[LAK on r2SCAN geometries] zinc-blende SiC (3C, F-43m) with 3.7% Bi substitution on the Si sublattice (1.8×10²¹ dopants/cm³), periodic array of neutral dopants, at the undoped r2SCAN lattice, no spin-orbit coupling (remark: not checked against measurements): mean energy of the Bi s level in the conduction band (above the valence band edge) = 3.82 eV, bottom of the Bi s level in the conduction band (above the valence band edge) = 3.34 eV, top of the Bi s level in the conduction band (above the valence band edge) = 4.27 eV, filling of the Bi s level in the conduction band = 0.0 %, share on Bi of the Bi s level in the conduction band = 32 %